First-principles data

| Formula | System | Theory | Nearest-neighbour As–Hf distance, charge state -1 [Å] | Displacement of As from the lattice site in charge state -1 [Å] |
|---|---|---|---|---|
| tetragonal hafnia | arsenic replacing oxygen | DFT-r2SCAN | 2.44 | 0.41 |